Simulation summary

InHf2 in I4/mcm
functional: r2SCAN+rVV10
net magnetic moment μ: 0.00 μB/atom

Cr3Si-type AlMo3, neutral missing Mo atom (v(Mo))
functional: r2SCAN
ΔM_tot per vacancy: 0.00 μ_B